Simulation summary

ferroelectric orthorhombic (Pca2_1) Hf$_{0.5}$Zr$_{0.5}$O$_2$(111) sandwiched between short-circuited Pt(111) electrodes, 6 cation planes thick, ordered alloy, fcc Pt strained to fit the film, abrupt single-domain model, polarization counted from cubic fluorite, with 1/2 O removed for each outermost cation at its top interface, polarized toward the top interface by LDA on r2SCAN+rVV10 geometries (remark: not checked against measurements; an electrode reconstructed; an electrode reconstructed in the reference capacitor) => shift of the top interface's electron barrier from the stoichiometric interface's -0.22 eV